Simulation summary

O at the coincidence interface of Cu(111) with O-terminated α-quartz SiO2(0001), 1 solute per 0.66 nm², 4:1 surface unit cell match, twist angle 0°, SiO2 strain 2.8% and 2.8% by r2SCAN (remark: not checked against measurements; an idealized interface, with no sites tried inside the SiO2; the conductor would break within itself first; the bare oxygen-rich face may have a lower form) => surface segregation energy of an interstitial solute from bulk Cu onto the Cu fracture surface (< 0 when bound) -2.45 eV
nitrogen at the Σ27 (115)[1-10] symmetric tilt boundary in face-centered cubic copper, area per solute atom of 1.00 nm² by r2SCAN (remark: not checked against measurements) => E_seg^FS of an interstitial solute from bulk Cu, solute kept at its as-cleaved position (negative = bound) -0.84 eV
C segregant at the coincidence interface between Cu(111) and β-Si3N4(0001), 1 solute per 0.50 nm², 9:1 surface unit cell match, twist angle 0°, Si3N4 strain -0.3% and -0.3% by r2SCAN (remark: not checked against measurements; an idealized interface, with no sites tried inside the Si3N4; the conductor would break within itself first; the fracture surfaces are metastable) => surface segregation energy of an interstitial solute from bulk Cu onto the Cu fracture surface (< 0 when bound) -0.64 eV